Rh3PtSi2 (Pmc21)
functional: r²SCAN
field gradient Vzz (Pt): -2.48 ×10²¹ V/m²
field gradient's asymmetry (Pt): 0.44

Y3IrO7 (Cmcm)
functional: r²SCAN
field gradient Vzz (Ir): 21.6 ×10²¹ V/m²
field gradient's asymmetry (Ir): 0.85
quadrupole coupling size (Ir): 426 MHz
highest NQR line (Ir): 237 MHz

IrSmSb (Pnma)
functional: r²SCAN
field gradient Vzz (Ir): 9.63 ×10²¹ V/m²
field gradient's asymmetry (Ir): 0.53
quadrupole coupling size (Ir): 190 MHz
highest NQR line (Ir): 99.3 MHz

AuSc4SiN (Cmcm)
functional: r²SCAN
field gradient Vzz (Au): 50.4 ×10²¹ V/m²
field gradient's asymmetry (Au): 0.22
quadrupole coupling size (Au): 667 MHz
highest NQR line (Au): 336 MHz

IrW5Ta6 (Immm)
functional: r²SCAN
field gradient Vzz (Ir): 3.08 ×10²¹ V/m²
field gradient's asymmetry (Ir): 0.08
quadrupole coupling size (Ir): 60.7 MHz
highest NQR line (Ir): 30.4 MHz

C13H21Cl2Ir (P-1)
functional: r²SCAN+rVV10
field gradient Vzz (Ir): 23.5 ×10²¹ V/m²
field gradient's asymmetry (Ir): 0.85
quadrupole coupling size (Ir): 464 MHz
highest NQR line (Ir): 258 MHz

CsAuCl2 (P63/mmc)
functional: r²SCAN+rVV10
field gradient Vzz (Au): -41.1 ×10²¹ V/m²
field gradient's asymmetry (Au): 0.00

NiPd3Cu2 (Cmmm)
functional: r²SCAN
field gradient Vzz (Ni): 2.02 ×10²¹ V/m²
field gradient's asymmetry (Ni): 0.04
quadrupole coupling size (Ni): 7.90 MHz
highest NQR line (Ni): 3.95 MHz

AuNdAs2 (Pnma)
functional: r²SCAN
field gradient Vzz (Au): 11.2 ×10²¹ V/m²
field gradient's asymmetry (Au): 0.00
quadrupole coupling size (Au): 148 MHz
highest NQR line (Au): 74.2 MHz

Sn3Pt2Y3 (Cmcm)
functional: r²SCAN
field gradient Vzz (Pt): 12.6 ×10²¹ V/m²
field gradient's asymmetry (Pt): 0.60

Zn3Au2CuHfSc2 (Amm2)
functional: r²SCAN
field gradient Vzz (Hf): 10.8 ×10²¹ V/m²
field gradient's asymmetry (Hf): 0.11

Ga2Au2Cu3 (C2/m)
functional: r²SCAN
field gradient Vzz (Au): 10.0 ×10²¹ V/m²
field gradient's asymmetry (Au): 0.69
quadrupole coupling size (Au): 133 MHz
highest NQR line (Au): 71.4 MHz

Ti5Nb2Pt (I4/mmm)
functional: r²SCAN
field gradient Vzz (Pt): 1.92 ×10²¹ V/m²
field gradient's asymmetry (Pt): 0.00

Ir2VTi3 (P-3m1)
functional: r²SCAN
field gradient Vzz (Ir): 1.63 ×10²¹ V/m²
field gradient's asymmetry (Ir): 0.00

PtRh (I41/amd)
functional: r²SCAN
field gradient Vzz (Pt): -1.39 ×10²¹ V/m²
field gradient's asymmetry (Pt): 0.00

IrCsHF6 (P1)
functional: r²SCAN
field gradient Vzz (Ir): -30.0 ×10²¹ V/m²
field gradient's asymmetry (Ir): 0.69